Y on Hf's site next to Y on Hf's site in HfO2 (space group Pca21) (charge -1, spin 1/2, about C1 symmetry, nucleus: Hf with 7 O at 2.05 to 2.21 Å, 2.12 Å from the atom with the most spin) was studied in HSE06 hybrid DFT (remark: this charge is never the stable one; the electron may be partly the host's own; the isotropic part lacks core polarization), where its isotropic hyperfine coupling constant of ¹⁷⁷Hf equals -18.7 MHz and its dipolar ¹⁷⁷Hf hyperfine coupling constant T (A∥ = a_iso + 2T) equals -0.67 MHz.